With r2SCAN+rVV10, we obtain for Gd6FeCl10 (space group P-1) a m*h (18° off [1−10]) of 13 m_e.

Calculations on C18H12N2O4 (space group P-1) with r2SCAN+rVV10 yield a hole effective mass mh* at 22° from [100] of 2.1 m_e and a hole effective mass mh* at 17° from [010] of 4.5 m_e.

With DFT-r2SCAN, we obtain for RbPbVO4 (space group P2_1/m) a hole effective mass mh* at 3° from [100] of 1.3 m_e, a hole effective mass along [010] of 3.5 m_e and a mh at 3° to the (001) plane normal of 16 m_e.

Calculations on Cs4AuBrF2 (space group I4/mmm) with r2SCAN+rVV10 yield an ab-plane hole mass of 0.65 m_e and an effective hole mass along the crystallographic c axis of 0.54 m_e.

With r2SCAN+rVV10, we obtain for C5HBrClN3S (space group P2_1/c) a hole effective mass mh* at 5° from [100] of 2.9 m_e, a hole effective mass along [010] of 9.3 m_e and a mh at 5° to the (001) plane normal of 22 m_e.

With r2SCAN+rVV10, we obtain for RbCaTmBr6 (space group P-31c) an ab-plane hole mass of 11 m_e and an effective hole mass along the crystallographic c axis of 2.3 m_e.

With r2SCAN+rVV10, we obtain for C6H9N2O5P (space group Cc) a hole effective mass mh* at 2° from [100] of 4.9 m_e and a mh at 2° to the (001) plane normal of 20 m_e.

Calculations on K3Tb2ScS6 (space group C2/m) with r2SCAN+rVV10 yield a hole eff. mass (a direction) of 0.60 m_e, a hole effective mass along [010] of 0.60 m_e and an effective hole mass along the ab-plane normal of 3.9 m_e.

With r2SCAN+rVV10, we obtain for K2AgRhCl6 (space group P-3m1) an ab-plane hole mass of 4.9 m_e and an effective hole mass along the crystallographic c axis of 1.7 m_e.

With DFT-r2SCAN, we obtain for LiTlSeO4 (space group P6_3) an ab-plane hole mass of 4.6 m_e and an effective hole mass along the crystallographic c axis of 4.8 m_e.

Calculations on C26H36Al2Cl6N2 (space group P-1) with r2SCAN+rVV10 yield a mh at 10° to the (001) plane normal of 11 m_e, a m*h (5° off [1−10]) of 28 m_e and a m*h (12° off [110]) of 40 m_e.

With r2SCAN+U, we obtain for HgCrF5 (space group C2/c) a hole effective mass mh* at 3° from [100] of 22 m_e and a hole effective mass along [010] of 35 m_e.

Calculations on Ca3MoO6 (space group R-3) with DFT-r2SCAN yield an ab-plane hole mass of 4.8 m_e and an effective hole mass along the crystallographic c axis of 6.8 m_e.

With DFT-r2SCAN, we obtain for TaSbO4 (space group Pc) a m*h (10° off [10−1]) of 0.57 m_e, a m*h (7° off [101]) of 1.2 m_e and a hole effective mass along [010] of 3.4 m_e.

Calculations on CaAuScS3 (space group Cmcm) with DFT-r2SCAN yield a hole effective mass along [010] of 0.39 m_e, an effective hole mass along the crystallographic c axis of 0.76 m_e and a hole eff. mass (a direction) of 1.4 m_e.

Calculations on CsTlCaBr6 (space group P312) with r2SCAN+rVV10 yield an ab-plane hole mass of 5.4 m_e and an effective hole mass along the crystallographic c axis of 38 m_e.